DFT (r2SCAN) predicts that K2TiBr4I2 [C2/m] (at 6 GPa) has a strong-absorption edge at α = 10 × 10⁴ cm⁻¹ of 1.538 eV, a R(589 nm) of 24.93 %, a n(589 nm) of 2.350, an optical constant k at λ = 589 nm of 1.140, a n(193 nm) of 1.940 and an optical constant k at λ = 193 nm of 0.360.